| Formula | Space group | Case | Method | Volume [Å3/atom] |
|---|---|---|---|---|
| cubic F7FeTl4 | F-43m, cubic | - | PBE+U | 25.0 |
| MgSiN2 | R-3m | - | SevenNet-0 (machine-learned potential) | 8.6 |
| MnCo7 | P4/mmm | -1% biaxial strain in the (110) plane | MEAM (force field) | 11.0 |
| CSi2 | C2/m | - | GGA-PBE | 13.4 |